| crystal | symmetry | method | result |
|---|---|---|---|
| Y3Te2S2 | C2/m | r²SCAN+rVV10 | stiffness matrix element C44 18.2 GPa; stiffness matrix element C55 43.4 GPa; stiffness matrix element C66 33.4 GPa; stiffness matrix element C15 -11.9 GPa; stiffness matrix element C25 -9.8 GPa; stiffness matrix element C35 25.0 GPa |
| Sc₄GeAsTe₂ | P2/m | DFT-r2SCAN | stiffness matrix element C11 141 GPa; stiffness matrix element C12 39.1 GPa; stiffness matrix element C13 48.1 GPa; stiffness matrix element C22 141 GPa; stiffness matrix element C23 48.7 GPa; stiffness matrix element C33 127 GPa |